Calculated properties

An O atom (bonded to 1 In, 1 Ga and 2 Zn at 1.89 to 2.34 Å) in a-InGaZnO4 (defect-free, melt-quenched sample 2) was studied in r²SCAN with semicore states (remark: such values missed their lab check; a learned potential made the glass), where its ¹⁷O quadrupolar coupling constant C_Q equals 3.67 MHz.

An O atom (bonded to 2 In and 1 Ga at 1.85 to 2.24 Å) in amorphous In-Ga-Zn oxide (In:Ga:Zn = 2:2:1) (defect-free, quenched sample 1) was studied in r²SCAN (remark: such values missed their lab check; a learned potential made the glass), where its ¹⁷O quadrupolar coupling constant C_Q equals 4.90 MHz and its η (EFG) equals 0.65.

Within LAK on r²SCAN geometries, an O atom (neighbours Zn at 1.84 Å (which has 3 O), Zn at 1.89 Å (4 O), Zn at 1.94 Å (4 O); 2.89 Å from the defect) at an O vacancy (charge 0; the missing O was bonded to 1 Ga and 2 Zn; nearest metals Ga at 1.6 Å, Zn at 1.7 Å, Zn at 2.4 Å, Zn at 2.8 Å and Zn at 2.8 Å) in amorphous Ga-Zn-O with Ga:Zn = 1:5 (remark: such values missed their lab check; a learned potential made the glass) is found to have a ¹⁷O quadrupolar coupling constant C_Q of 3.81 MHz and a η (EFG) of 0.36.

Within LAK on r²SCAN geometries, an O atom (bonded to 3 Ga; 2.41 Å from the defect) at an O vacancy holding one H (charge +1; as H on metal; the missing O was bonded to 4 Ga; nearest metals Ga at 1.8 Å, Ga at 2.0 Å, Ga at 2.2 Å, Ga at 2.2 Å and Ga at 3.3 Å) in amorphous In-Ga-O with In:Ga = 1:2 (remark: such values missed their lab check; a learned potential made the glass) is found to have a ¹⁷O quadrupolar coupling constant C_Q of 4.66 MHz.

Within HSE06 on r²SCAN geometries, an O atom (bonded to 2 In and 2 Ga at 1.91 to 2.19 Å) in amorphous In-Ga-O with In:Ga = 2:1 (defect-free, melt-quenched sample 1) (remark: such values missed their lab check; a learned potential made the glass) is found to have a ¹⁷O quadrupolar coupling constant C_Q of 3.40 MHz.

An O atom (bonded to 2 In, 1 Ga and 1 Zn; 3.21 Å from the defect) at an O vacancy holding two H (charge +2; as one H on metal and a hydroxyl; the missing O was bonded to 1 In and 2 Ga; nearest metals Ga at 2.0 Å, In at 2.0 Å, Ga at 2.5 Å, Zn at 3.5 Å and Ga at 3.5 Å) in amorphous In-Ga-Zn oxide (In:Ga:Zn = 2:3:1) was studied in LAK on r²SCAN geometries (remark: such values missed their lab check; a learned potential made the glass), where its ¹⁷O quadrupolar coupling constant C_Q equals -2.74 MHz.

Within LAK on r²SCAN geometries, an O atom (bonded to 1 In and 2 Ga; 3.70 Å from the defect) at interstitial H (charge -1; as H on metal; nearest metals Ga at 1.6 Å, In at 1.9 Å, Ga at 2.7 Å, In at 2.9 Å and Ga at 3.0 Å) in amorphous In-Ga-O with In:Ga = 1:1 (remark: such values missed their lab check; a learned potential made the glass; usually not the lowest form at this charge) is found to have a ¹⁷O quadrupolar coupling constant C_Q of 3.52 MHz.

Within HSE06 on r²SCAN geometries, an O atom (bonded to 3 Ga; 3.77 Å from the defect) at interstitial H (charge +1; as a hydroxyl; nearest metals Ga at 2.4 Å, Ga at 2.5 Å, Zn at 2.8 Å, Zn at 2.9 Å and Zn at 3.3 Å) in amorphous Ga-Zn oxide (Ga:Zn = 2:1) (remark: such values missed their lab check; a learned potential made the glass; includes a lasting rearrangement of the glass) is found to have a ¹⁷O quadrupolar coupling constant C_Q of 6.42 MHz.

Within r²SCAN, an O atom (neighbours Ga at 1.84 Å (which has 4 O), Ga at 1.87 Å (4 O), Ga at 2.04 Å (5 O); H at 2.11 Å; 2.11 Å from the defect) at interstitial H (charge -1; as H on metal; nearest metals In at 1.7 Å, Ga at 1.9 Å, Zn at 2.9 Å, Ga at 3.0 Å and Ga at 3.2 Å) in amorphous oxide with a metal composition of In:Ga:Zn = 3:1:2 (remark: such values missed their lab check; a learned potential made the glass; usually not the lowest form at this charge) is found to have a ¹⁷O quadrupolar coupling constant C_Q of 6.13 MHz and a η (EFG) of 0.30.

An O atom (bonded to 3 In and 1 Zn; 3.44 Å from the defect) at an O vacancy holding two H (charge +2; as one H on metal and a hydroxyl; the missing O was bonded to 4 In; nearest metals In at 2.0 Å, In at 2.3 Å, In at 2.4 Å, In at 2.7 Å and In at 3.6 Å) in amorphous oxide with a metal composition of In:Ga:Zn = 2:1:1 was studied in HSE06 on r²SCAN geometries (remark: such values missed their lab check; a learned potential made the glass), where its ¹⁷O quadrupolar coupling constant C_Q equals -3.95 MHz.

An O atom (bonded to 3 In and 1 Zn; 3.91 Å from the defect) at interstitial H (charge -1; as a hydroxyl; nearest metals Zn at 2.5 Å, In at 2.8 Å, In at 2.8 Å, Ga at 3.0 Å and Ga at 3.1 Å) in amorphous oxide with a metal composition of In:Ga:Zn = 4:1:1 was studied in r²SCAN (remark: such values missed their lab check; a learned potential made the glass; it may ionize in a larger cell; metals trap two of the electrons, and in HSE06 such forms are almost never as stable as charge +1), where its ¹⁷O quadrupolar coupling constant C_Q equals -2.16 MHz and its η (EFG) equals 0.58.

An O atom (bonded to 2 Ga and 1 Zn; 3.22 Å from the defect) at an O vacancy (charge +2; the missing O was bonded to 3 Ga; nearest metals Ga at 1.7 Å, Ga at 1.9 Å, Zn at 3.1 Å, Zn at 3.3 Å and Ga at 3.4 Å) in amorphous In-Ga-Zn oxide (In:Ga:Zn = 1:3:2) was studied in HSE06 on r²SCAN geometries (remark: such values missed their lab check; a learned potential made the glass; includes a lasting rearrangement of the glass), where its ¹⁷O quadrupolar coupling constant C_Q equals 4.03 MHz.